Computed values

NbAl3 in I4/mmm (D022 structure, in tension along [111], other stresses relaxed) was studied in r²SCAN, where its distance between the Nb-Al neighbours that the load stretches most (at 12.5% tensile strain) equals 3.163 Å.